Calculated properties

Task: estimate the mBEEF result for inverse perovskite Sc3InN (uniaxial strain ε = -1% along [111]).
Answer: calculated bandgap 0.00 eV

Task: estimate the PBEsol result for Zr2AuCu (I4/mmm).
Answer: calculated bandgap 0.00 eV

Task: estimate the HSE12 result for Pd7Te (#225).
Answer: calculated bandgap 0.00 eV

Task: estimate the HSE06+D3 result for Rb2ZrCl6 (R-3).
Answer: calculated bandgap 5.01 eV

Q: What does r²SCAN+D3(BJ)+SOC give for 2H-VS2 (P63/mmc)?
A: The calculated bandgap is 0.00 eV.

Task: estimate the BEEF-vdW result for ScPtAgIn (#216).
Answer: calculated bandgap 0.00 eV

Q: What does HISS give for B2 CoFe (#221) (-2.4% (110) biaxial strain)?
A: The calculated bandgap is 0.00 eV.
Experimentally, unstrained CoFe (phase not stated) has a band gap of 0 eV (metallic, no gap).

Task: estimate the SOGGA result for Zn2HgSe2Te (#8) ([100]–[010] shear strain: +2.25%).
Answer: calculated bandgap 0.00 eV

Q: What does HSE12s+SOC give for Pb3Sn2Se5 (Immm) (remark: doubtful: the gap is so narrow that the bands may be crossed or inverted)?
A: The calculated bandgap is 0.09 eV.

Q: What does PBEsol+D3(BJ) give for BiSbP2S2 (#1)?
A: The calculated bandgap is 0.60 eV.

Task: estimate the HSE06 result for Ti3RuPd4 (#123).
Answer: calculated bandgap 0.00 eV

Q: What does HSE06 give for SnPbGe10 (Cm)?
A: The calculated bandgap is 0.00 eV.

Task: estimate the HSE12s result for AlSc4Zr (#123).
Answer: calculated bandgap 0.00 eV

Q: What does PBE0-1/3 give for KSrP (R-3m)?
A: The calculated bandgap is 2.24 eV.

Task: estimate the PBEsol result for In2BiSbS6 (#31) (+0.75% (100) biaxial strain).
Answer: calculated bandgap 1.37 eV

Q: What does GFN1-xTB (tight binding) give for ordered Sn0.125Si0.875 (#156) (remark: doubtful: so small a gap may close between the k-points)?
A: The calculated bandgap is 0.05 eV.

Q: What does BLYP give for NaBaLaWO6 (#216)?
A: The calculated bandgap is 2.36 eV.

Q: What does HSE06 give for YNiAgZn (#160)?
A: The calculated bandgap is 0.00 eV.

Task: estimate the HSE06+D3(BJ) result for SbSeCl (#36).
Answer: calculated bandgap 1.46 eV

Q: What does PBEsol give for ordered Ba0.5Sr0.5In (#123)?
A: The calculated bandgap is 0.00 eV.

Q: What does PBEsol+DMFT give for VAu4 (#69)?
A: The calculated bandgap is 0.00 eV.

Q: What does LDA give for Y2AgAuS4 (#6)?
A: The calculated bandgap is 1.18 eV.

Q: What does RS-DDH give for Cs2TlCl3 (Immm)?
A: The calculated bandgap is 6.45 eV.

Task: estimate the rVV10 result for Ni2In2SnSb (#115).
Answer: calculated bandgap 0.00 eV